Simulation summary

Q: What does DFT-r2SCAN give for an O atom (bonded to 1 Ga and 3 Zn; 2.95 Å from the defect) at an O vacancy holding one H (charge +1; as H on metal; the missing O was bonded to 1 In, 1 Ga and 2 Zn; nearest metals Zn at 2.0 Å, Zn at 2.0 Å, Ga at 2.2 Å, In at 2.9 Å and Zn at 3.1 Å) in a-InGaZnO (In:Ga:Zn = 2:1:2) (remark: not checked against measurements; a learned potential made the glass; includes a lasting rearrangement of the glass; without the cell's charged background, about 0.2 eV higher per unit of positive charge; with the core hole its sign may differ)?
A: The initial-state O 1s binding-energy shift (relative to its element's mean in the defect-free film) is 0.64 eV and the initial-state O 1s binding-energy shift (relative to the same atom without the defect) is 0.41 eV.

Task: estimate the DFT-r2SCAN result for an O atom (bonded to 3 In and 1 Ga; 3.36 Å from the defect) at an O vacancy (charge 0; the missing O was bonded to 2 In and 1 Ga; nearest metals Ga at 1.7 Å, In at 2.0 Å, In at 2.5 Å, Zn at 2.9 Å and In at 3.0 Å) in amorphous InGaZnO4 (cooled at 270 K/ps) (remark: not checked against measurements; a learned potential made the glass; with the core hole its sign may differ).
Answer: initial-state O 1s binding-energy shift (relative to its element's mean in the defect-free film) 0.73 eV and initial-state O 1s binding-energy shift (relative to the same atom without the defect) 0.21 eV

Task: estimate the DFT-r2SCAN result for an O atom (bonded to 1 Ga and 3 Zn; 2.85 Å from the defect) at interstitial H (charge +1; as a hydroxyl; nearest metals Zn at 2.4 Å, Zn at 2.4 Å, Zn at 2.6 Å, Zn at 2.8 Å and Zn at 2.8 Å) in Ga-Zn-O in the amorphous phase (Ga:Zn at. ratio 1:5) (remark: not checked against measurements; a learned potential made the glass; includes a lasting rearrangement of the glass; without the cell's charged background, about 0.2 eV higher per unit of positive charge; with the core hole its sign may differ).
Answer: initial-state O 1s binding-energy shift (relative to its element's mean in the defect-free film) -0.18 eV and initial-state O 1s binding-energy shift (relative to the same atom without the defect) -0.02 eV

Task: estimate the DFT-r2SCAN result for an O atom (bonded to 2 Ga and 1 Zn; to 2 Ga and 2 Zn without the defect; 3.00 Å from the defect) at an O vacancy holding one H (charge -1; as H on metal; the missing O was bonded to 1 Ga and 3 Zn; nearest metals Zn at 1.5 Å, Zn at 1.6 Å, Zn at 1.8 Å, Zn at 2.0 Å and Zn at 3.3 Å) in amorphous Ga-Zn oxide (Ga:Zn = 1:2) (remark: not checked against measurements; a learned potential made the glass; metals trap two of the electrons, and in HSE06 such forms are almost never as stable as charge +1; without the cell's charged background, about 0.2 eV higher per unit of positive charge; with the core hole its sign may differ).
Answer: initial-state O 1s binding-energy shift (relative to its element's mean in the defect-free film) 0.25 eV and initial-state O 1s binding-energy shift (relative to the same atom without the defect) -0.39 eV

Task: estimate the DFT-r2SCAN result for an O atom (bonded to 2 In and 2 Zn; 2.60 Å from the defect) at an O vacancy (charge +2; the missing O was bonded to 4 In; nearest metals In at 2.1 Å, In at 2.2 Å, In at 2.4 Å, In at 2.8 Å and Zn at 3.0 Å) in In-Zn-O in the amorphous phase (In:Zn at. ratio 1:2) (remark: not checked against measurements; a learned potential made the glass; includes a lasting rearrangement of the glass; without the cell's charged background, about 0.2 eV higher per unit of positive charge; with the core hole its sign may differ).
Answer: initial-state O 1s binding-energy shift (relative to its element's mean in the defect-free film) 0.76 eV and initial-state O 1s binding-energy shift (relative to the same atom without the defect) 0.62 eV

Task: estimate the DFT-r2SCAN result for an O atom (neighbours Zn at 1.89 Å (which has 4 O), Zn at 1.90 Å (4 O), Zn at 1.93 Å (4 O)) in In-Zn-O in the amorphous phase (In:Zn at. ratio 1:3) (undefected host, quenched structure no. 3) (remark: not checked against measurements; a learned potential made the glass).
Answer: initial-state O 1s binding-energy shift (relative to its element's mean in the defect-free film) -0.42 eV

Task: estimate the DFT-r2SCAN result for an O atom (bonded to 3 In and 1 Ga; to 2 In and 1 Ga without the defect; 3.95 Å from the defect) at an O vacancy holding one H (charge -1; as H on metal; the missing O was bonded to 2 In and 2 Zn; nearest metals Zn at 2.0 Å, In at 2.3 Å, In at 2.4 Å, Ga at 2.5 Å and Zn at 2.6 Å) in a-InGaZnO (In:Ga:Zn = 3:1:1) (remark: not checked against measurements; a learned potential made the glass; it may ionize in a larger cell; metals trap two of the electrons, and in HSE06 such forms are almost never as stable as charge +1; without the cell's charged background, about 0.2 eV higher per unit of positive charge; with the core hole its sign may differ).
Answer: initial-state O 1s binding-energy shift (relative to its element's mean in the defect-free film) -0.24 eV and initial-state O 1s binding-energy shift (relative to the same atom without the defect) 0.26 eV

Task: estimate the DFT-r2SCAN result for an O atom (bonded to 3 In and 1 Zn; 3.14 Å from the defect) at an O vacancy holding two H (charge +2; as one H on metal and a hydroxyl; the missing O was bonded to 3 In; nearest metals In at 2.0 Å, In at 2.2 Å, In at 2.2 Å, Ga at 3.0 Å and Zn at 3.1 Å) in amorphous In-Ga-Zn oxide (In:Ga:Zn = 4:2:3) (remark: not checked against measurements; a learned potential made the glass; without the cell's charged background, about 0.2 eV higher per unit of positive charge; with the core hole its sign may differ).
Answer: initial-state O 1s binding-energy shift (relative to its element's mean in the defect-free film) 0.07 eV and initial-state O 1s binding-energy shift (relative to the same atom without the defect) 0.23 eV

Task: estimate the DFT-r2SCAN result for an O atom (bonded to 3 In and 1 Zn; 3.00 Å from the defect) at an O vacancy (charge 0; the missing O was bonded to 3 In and 1 Zn; nearest metals In at 1.8 Å, Zn at 1.8 Å, In at 2.2 Å, In at 2.9 Å and Zn at 3.7 Å) in a-InGaZnO (In:Ga:Zn = 1:1:2) (remark: not checked against measurements; a learned potential made the glass; with the core hole its sign may differ).
Answer: initial-state O 1s binding-energy shift (relative to its element's mean in the defect-free film) 0.50 eV and initial-state O 1s binding-energy shift (relative to the same atom without the defect) 0.17 eV

Q: What does DFT-r2SCAN give for an O atom (bonded to 2 Ga and 1 Zn; 3.04 Å from the defect) at an O vacancy holding two H (charge +2; as one H on metal and a hydroxyl; the missing O was bonded to 3 Ga; nearest metals Ga at 1.8 Å, Ga at 1.9 Å, Ga at 2.2 Å, Ga at 3.4 Å and Ga at 3.7 Å) in amorphous Ga-Zn oxide (Ga:Zn = 5:1) (remark: not checked against measurements; a learned potential made the glass; without the cell's charged background, about 0.2 eV higher per unit of positive charge; with the core hole its sign may differ)?
A: The initial-state O 1s binding-energy shift (relative to its element's mean in the defect-free film) is 0.47 eV and the initial-state O 1s binding-energy shift (relative to the same atom without the defect) is 0.37 eV.

Q: What does DFT-r2SCAN give for an O atom (bonded to 2 In and 1 Zn; to 3 In and 1 Zn without the defect; 3.99 Å from the defect) at an O vacancy holding one H (charge +1; as H on metal; the missing O was bonded to 4 In and 1 Zn; nearest metals Zn at 1.9 Å, In at 2.4 Å, In at 2.6 Å, In at 2.8 Å and In at 2.8 Å) in amorphous In-Zn oxide (In:Zn = 5:1) (remark: not checked against measurements; a learned potential made the glass; without the cell's charged background, about 0.2 eV higher per unit of positive charge; with the core hole its sign may differ)?
A: The initial-state O 1s binding-energy shift (relative to its element's mean in the defect-free film) is -0.97 eV and the initial-state O 1s binding-energy shift (relative to the same atom without the defect) is -0.11 eV.

Task: estimate the DFT-r2SCAN result for an O atom (bonded to 3 In and 1 Zn; 3.35 Å from the defect) at an O vacancy holding one H (charge +1; as H on metal; the missing O was bonded to 2 In and 1 Ga; nearest metals In at 2.1 Å, In at 2.1 Å, Ga at 2.8 Å, Zn at 3.7 Å and Ga at 3.9 Å) in a-InGaZnO (In:Ga:Zn = 2:1:1) (remark: not checked against measurements; a learned potential made the glass; includes a lasting rearrangement of the glass; without the cell's charged background, about 0.2 eV higher per unit of positive charge; with the core hole its sign may differ).
Answer: initial-state O 1s binding-energy shift (relative to its element's mean in the defect-free film) 0.36 eV and initial-state O 1s binding-energy shift (relative to the same atom without the defect) 0.09 eV